First-principles data

With HSE06+D3(BJ), we obtain for ZrMoS3Te [No. 156] (under 4 GPa pressure) an electronic DOS in a window of about ±0.2 eV centered on the Fermi energy of 0.191 states/eV per atom, a spin polarization around the Fermi energy of 34.03 % and a largest local spin magnetic moment μ_spin of 0.363 Bohr magnetons.

With r²SCAN, we obtain for PdCoO2 delafossite (-1.2% biaxial strain parallel to (0001)) an electronic DOS in a window of about ±0.2 eV centered on the Fermi energy of 0.120 states/eV per atom, an energy difference ΔE with respect to the unstrained lattice of 3.908 meV/atom and a half-trace of the in-plane stress tensor (compression negative) of -5.246 GPa.

Calculations on SrCd3O4 [No. 221] (keeping the SrCa3O4 lattice) with OFR2 yield an electronic DOS in a window of about ±0.2 eV centered on the Fermi energy of 0.160 states/eV per atom.

Calculations on Cu2AuIn2 [No. 156] (keeping the Ni2AuIn2 lattice) with HSE06 yield an electronic DOS in a window of about ±0.2 eV centered on the Fermi energy of 0.222 states/eV per atom.